Computed values

## BaLaHf2O6 in P4/mmm
MACE-MPA-0 (machine-learned potential) results
lowest optical phonon at the zone centre (negative if imaginary): -76.56 cm⁻¹

## HfCu2Zn in P4/mmm, on the lattice of HfIr2Zn
HSE06 hybrid DFT results
density of states within about 0.2 eV of the Fermi level: 0.723 states/eV per atom

## TiMo$_2$ in Cmme, orthorhombic
DFT (PBEsol) results
density of states within about 0.2 eV of the Fermi level: 1.206 states/eV per atom
Drude plasma energy (mean over directions): 5.983 eV
resistivity times mean free path, ρλ (mean over directions): 6.663 10⁻¹⁶ Ω m²

## FrCdCl$_3$ in P6$_3$/mmc, hexagonal
DFT (PBEsol) results
remark: without LO-TO splitting
highest zone-center phonon: 246 cm-1